When K₂Ag₂SeTe (space group P6̄m2, No. 187) is calculated with PBEsol, the V/N is 28.8 Å3/atom.
We ran PBEsol on CsScSSe (space group R3m, No. 160) and found that its theoretical lowest direct bandgap is 1.863 eV.
When Ba₂Sr₂AsBiO (space group Imm2, No. 44) is calculated with vdW-DF3-opt2, the incompressibility is 39 GPa.
We ran PBEsol on CuPN2 (space group I-42d) (+2.25% uniaxial strain along [110]) (remark: without LO-TO splitting) and found that its highest optical phonon frequency at Γ is 977 cm^-1.